Calculated properties

HgP4 (space group P-3m1) / r2SCAN / electron-phonon coupling λ with 0.1 electrons per atom in r2SCAN 0.99 / logarithmic mean energy of the phonons that couple with 0.1 electrons per atom in r2SCAN 13.4 meV / superconducting temperature by anisotropic theory with 0.1 electrons per atom in r2SCAN 14.1 K / superconducting temperature with 0.1 electrons per atom in r2SCAN 11.1 K
Li3YAs2 (space group P-3m1, no. 164) / r2SCAN / electron-phonon coupling λ with 0.1 electrons per atom in r2SCAN 0.29 / logarithmic mean energy of the phonons that couple with 0.1 electrons per atom in r2SCAN 16.7 meV / superconducting temperature by anisotropic theory with 0.1 electrons per atom in r2SCAN 0.0 K / superconducting temperature with 0.1 electrons per atom in r2SCAN 0.0 K
LiCaSb (space group Pnma, no. 62) / r2SCAN / electron-phonon coupling λ with 0.1 electrons per atom in r2SCAN 0.23 / logarithmic mean energy of the phonons that couple with 0.1 electrons per atom in r2SCAN 16.7 meV / superconducting temperature by anisotropic theory with 0.1 electrons per atom in r2SCAN 0.0 K / superconducting temperature with 0.1 electrons per atom in r2SCAN 0.0 K
Al2S3 (aluminium sulfide) (space group R-3m, no. 166) / r2SCAN / electron-phonon coupling λ with 0.1 electrons per atom in r2SCAN 0.28 / logarithmic mean energy of the phonons that couple with 0.1 electrons per atom in r2SCAN 22.3 meV / superconducting temperature by anisotropic theory with 0.1 electrons per atom in r2SCAN 0.0 K / superconducting temperature with 0.1 electrons per atom in r2SCAN 0.0 K